a (100)-oriented GaAlAsSb surface in #25 (18.8 Å thick) was studied in r2SCAN, where its E_vac − E_VBM equals 4.90 eV. The (010) surface of LiMnF4 in P21/c (9.3 Å film) was studied in PBEsol, where its E_vac − E_VBM equals 6.68 eV. a (100)-oriented Pb2HfRuO6 surface in #87 (5.6 Å thick) was studied in PBEsol, where its E_vac − E_VBM equals 4.59 eV. Within PBEsol+D3, a nanosheet of Bi2Se2Te in #160 (2 monolayers) (remark: doubtful) is found to have an E_vac − E_VBM of 5.02 eV. The (010) surface of Fe2Nb2O7 in C2/m (4.0 Å film) was studied in HSE06 (remark: doubtful: this k-mesh is coarse for a metal), where its E_vac − E_VBM equals 6.23 eV. Within vdW-DF-cx, a nanosheet of ordered ZrSe1.5Te0.5 is found to have an E_vac − E_VBM of 5.40 eV. a (010)-oriented ordered Zr0.5Ti0.5O2 surface in #13 (10.2 Å thick) was studied in PBEsol, where its E_vac − E_VBM equals 7.94 eV. Within PBEsol+D3, a nanosheet of Mg2SeI2 is found to have an E_vac − E_VBM of 6.15 eV. Within PBEsol, a (11-20)-oriented K2Na2HgAs2 surface in #166 (5.3 Å thick) is found to have an E_vac − E_VBM of 2.98 eV. Within HSE06, a nanosheet of MoTe2 in #187 (2 monolayers) is found to have an E_vac − E_VBM of 5.13 eV. Experimentally, MoTe2 (P63/mmc) has an ionisation energy of 4.9 eV ((0001) face, photoemission). A sheet of InGeS3 was studied in r²SCAN+D3(BJ)-ATM, where its E_vac − E_VBM equals 5.88 eV. Within HSE03, a sheet of NbCoTe2 in P3m1 (1 layer) (remark: doubtful) is found to have an E_vac − E_VBM of 5.19 eV. Within SG4, the (110) surface of ScTaCo2Bi2 in Pmn21 (7.7 Å film) is found to have an E_vac − E_VBM of 3.68 eV. Within HSE06, a (101)-oriented LaNbO4 surface in #88 (9.7 Å thick) is found to have an E_vac − E_VBM of 6.29 eV. The (100) surface of ScCuOS in P4/nmm (12.6 Å film) was studied in LDA, where its E_vac − E_VBM equals 4.63 eV. Within HISS+SOC, the (100) surface of AgBiSF2 in Cmcm (3.8 Å film) is found to have an E_vac − E_VBM of 7.42 eV.